Computed values

## c-Zr3N4 [I-43d], (100) surface, another cut
r2SCAN+rVV10 results
remark: may be polar
surface energy: 2.33 J/m^2

## NaSnN [P63mc], (0001) surface
r2SCAN+rVV10 results
remark: may be polar
surface energy: 1.06 J/m^2

## V2CN [P63/mmc], (10-10) surface
r2SCAN+rVV10 results
surface energy: 3.23 J/m^2

## Mg3PdGe4O12 [P1], (001) surface
r²SCAN results
remark: may be polar
surface energy: 1.01 J/m^2